{"compound": "hydrogen-passivated silicon (110) surface outside the reaction site", "system": "reaction SiH2Cl2(g) → SiHCl2* + H* (dissociative adsorption) at two bonded surface atoms (bare Si and bare Si), cell cross-section 1.25 nm² parallel to the surface", "method": "rev-vdW-DF2//r²SCAN+rVV10", "remark": "not checked against measurements", "precursor-state adsorption energy before reaction (negative = bound) [eV]": -0.39, "energy of reaction, from isolated reactants to product [eV]": -2.24}
{"compound": "SiO2(101) surface (α-cristobalite) bearing 4.9 OH/nm² as single silanols", "system": "reaction O-SiMe3* + H2O → O-H* + SiMe3(OH) (inhibitor's displacement; following O-H* + SiMe3(NMe2) → O-SiMe3* + HNMe2; the grafted Si is bonded to one O of the surface), cell cross-section 1.63 nm² parallel to the surface", "method": "ωB97M-V//r²SCAN+rVV10 with a CCSD(T) cluster correction", "remark": "not checked against measurements", "precursor-state adsorption energy before reaction (negative = bound) [eV]": -0.62, "energy of the separated products relative to the separated reactants [eV]": 0.55, "E_rxn with the gaseous product still adsorbed, relative to the separated reactants [eV]": -0.30, "ΔE_des of the gaseous product [eV]": 0.85}
{"compound": "otherwise H-saturated Si(001)(2×1)", "system": "reaction H2O(g) → OH* + H* (dissociative adsorption; OH goes to the Si atom and H to the Ge atom) at the two atoms of one dimer (bare Si and bare Ge), cell cross-section 2.36 nm² parallel to the surface", "method": "ωB97M-V//r²SCAN+rVV10", "remark": "not checked against measurements", "precursor-state adsorption energy before reaction (negative = bound) [eV]": -0.88, "energy of reaction, from isolated reactants to product [eV]": -2.52}
{"compound": "Ge(100)-(2×1) with H-Ge-Ge-H surface dimers", "system": "reaction Ge-H* + TiCl4 → Ge-TiCl3* + HCl (ligand exchange on a hydrogen-ended surface), cell cross-section 1.28 nm² parallel to the surface", "method": "RPBE//r²SCAN+rVV10", "remark": "not checked against measurements", "precursor-state adsorption energy before reaction (negative = bound) [eV]": 0.50, "energy of the separated products relative to the separated reactants [eV]": 1.22, "E_rxn with the gaseous product still adsorbed, relative to the separated reactants [eV]": 1.61, "ΔE_des of the gaseous product [eV]": -0.38}